{"formula": "loss of H⁻ from GaH2(AsH3) on gas-phase electron attachment to leave neutral GaH(AsH3)", "xc": "PBE0-D3(BJ)//ωB97X-D3(BJ)", "remark": "not checked against measurements", "minimum energy thermochemically required for the reaction at 0 K [eV]": 1.26}
{"formula": "gas-phase dissociative electron attachment e⁻ + CuCl(CNMe) → CuCl + CNMe⁻ (as loosely held pieces)", "case": "CNMe: methyl isocyanide", "xc": "ωB97M-V//ωB97X-D3(BJ)", "remark": "not checked against measurements", "minimum energy thermochemically required for the reaction at 0 K [eV]": 2.36}
{"formula": "reaction SiH3(OH)(g) + e⁻ → SiH3(g) + OH⁻(g)", "xc": "r2SCAN-D4//ωB97X-D3(BJ)", "remark": "not checked against measurements", "minimum energy thermochemically required for the reaction at 0 K [eV]": 3.37}
{"formula": "electron-induced loss of a singly charged hydrogen cation from gas-phase AlH(OH)2 leaving neutral Al(OH)2 and 2 free electrons", "xc": "PBE0-D3(BJ)//ωB97X-D3(BJ)", "remark": "not checked against measurements", "minimum energy thermochemically required for the reaction at 0 K [eV]": 17.08}